First-principles data

Task: estimate the DFT-r2SCAN result for the (0001) surface of Gd2C (P-3m1).
Answer: E_surf 0.6 J/m²

Q: What does DFT-r2SCAN give for the (01-15) surface of LiCa2ZnAsTe2 (R3m)?
A: The E_surf is 0.4 J/m².

Q: What does DFT-r2SCAN give for the (010) surface of Cu2Co2Te5Se (Pmmn)?
A: The E_surf is 0.3 J/m².

Task: estimate the r²SCAN+rVV10 result for the PdCs8I6(310) surface (No. 139) (remark: may be polar).
Answer: E_surf 0.2 J/m²

Q: What does DFT-r2SCAN give for the Th3CO4(10-14) surface (No. 166)?
A: The E_surf is 1.0 J/m².

Q: What does r²SCAN+rVV10 give for the BiCs3O(001) surface (No. 8) (remark: perhaps lowered by a distortion)?
A: The E_surf is 0.2 J/m².

Task: estimate the r²SCAN+U+rVV10 result for the MoVCuO6(111) surface (No. 2).
Answer: E_surf 0.8 J/m²

Task: estimate the DFT-r2SCAN result for the kappa-gallium sesquioxide(110) surface.
Answer: E_surf 1.5 J/m²

Q: What does DFT-r2SCAN give for the SrBa2B2N4(331) surface (No. 227) (remark: perhaps lowered by a distortion)?
A: The E_surf is 0.9 J/m².

Task: estimate the r²SCAN+rVV10 result for the Zr2S(102) surface (No. 62).
Answer: E_surf 1.7 J/m²

Q: What does r²SCAN+rVV10 give for the ZrHfBe2Te2(001) surface (No. 38)?
A: The E_surf is 0.2 J/m².

Q: What does DFT-r2SCAN give for the (0001) surface of Li2Hf3N4 (P63/mmc)?
A: The E_surf is 0.4 J/m².

Task: estimate the r²SCAN+rVV10 result for the Ga2PbS4(113) surface (No. 70).
Answer: E_surf 0.5 J/m²

Q: What does DFT-r2SCAN give for the MoLiO2(001) surface (No. 2)?
A: The E_surf is 1.1 J/m².

Q: What does DFT-r2SCAN give for the (0001) surface of Mg5Rh4Hg2 (R-3m)?
A: The E_surf is 1.1 J/m².

Q: What does DFT-r2SCAN give for the Dy15AsO24(010) surface (No. 1)?
A: The E_surf is 1.1 J/m².